DFT results

At the optB88-vdW//rev-vdW-DF2 level, the reaction Ru(C6H6)(tmm)* → Ru(C6H6)* + tmm* on Ru(0001) precovered with 7.5 CO per nm² (1.59 nm² cell, tmm: trimethylenemethane) (remark: the same calculation in rev-vdW-DF2 missed its lab check on clean surfaces' barriers; the path may rise further; only an estimate, as no saddle converged) shows an E_a from the adsorbed reactant of 4.12 eV and an E_TS − E(gas-phase reactant) of 2.43 eV.

At the optB88-vdW//rev-vdW-DF2 level, the reaction Ir(cod)(Cp)* → Ir(cod)* + (Cp)* on Ir(211) precovered with 7.7 NH per nm² (1.82 nm² cell, cod: 1,5-cyclooctadiene) (remark: the same calculation in rev-vdW-DF2 missed its lab check on clean surfaces' barriers; an adsorbate's ring lies on the surface, and has nearly left its metal; a lower path may have been missed; DFT didn't follow the whole path) shows an E_a from the adsorbed reactant of 1.68 eV.

According to optB88-vdW//rev-vdW-DF2, the reaction CH3OH* → CH3* + OH* on Mo(110) precovered with 6.2 I per nm² (1.12 nm² cell) (remark: the same calculation in rev-vdW-DF2 missed its lab check on clean surfaces' barriers; only an estimate, as no saddle converged) has an E_a from the adsorbed reactant of 1.07 eV, a reverse reaction barrier with respect to separately adsorbed products of 2.24 eV, an E_TS − E(gas-phase reactant) of 0.49 eV and a ΔE_a,app (covered − clean), with gas-phase reference states of 0.34 eV.

According to r2SCAN+rVV10//rev-vdW-DF2, the reaction Rh(EtCp)(chd)* → Rh(chd)* + (EtCp)* on Rh(111) precovered with 10.2 H per nm² (1.57 nm² cell, chd: 1,3-cyclohexadiene) (remark: the same calculation in rev-vdW-DF2 missed its lab check on clean surfaces' barriers; DFT didn't follow the whole path; the saddle is mainly another motion than the bond's breaking; the slab's lower magnetic state isn't used) has an E_a from the adsorbed reactant of 0.42 eV.